- tetragonal ZnNi2Sc3 (P4/mmm): r2SCAN-L volume per atom 16.6 Å³ per atom
- rhombohedral WTaCSi (R3m): MACE-MPA-0 (machine-learned potential) volume per atom 13.4 Å³ per atom
- orthorhombic IrRuO4 (Cmmm): rSCAN volume per atom 10.6 Å³ per atom
- RbLi3Ta4O12 (Im-3): r²SCAN volume per atom 11.2 Å³ per atom